Simulation summary

HISS run on O-vacancy defect near the interface of an amorphous HfO₂ film on amorphous InGa₃Zn₂O₈, site with 2 Ga and 1 Hf neighbors in amorphous InGa₃Zn₂O₈, 1.4 Å away from interface 1 (remark: one site in one model; shallow levels aren't counted; includes a wider rearrangement of the stack; a lower structure may be missing) finished: thermodynamically stable charge state with EF at the valence band maximum of amorphous InGa₃Zn₂O₈ = 2 e, equilibrium charge state at EF = EC in a-InGa₃Zn₂O₈ = 0.00 e
TASK run on V_Ga close to the interface of amorphous Al₂O₃ deposited on amorphous InGa₃Zn₂O₈, 2.2 Å into the a-InGa₃Zn₂O₈ from interface 1 (remark: one site in one model; shallow levels aren't counted; the defect moves or rebonds away from this site; includes a wider rearrangement of the stack) finished: thermodynamically stable charge state with EF at the valence band maximum of amorphous InGa₃Zn₂O₈ = 1 e, equilibrium charge state at EF = EC in a-InGa₃Zn₂O₈ = -3 e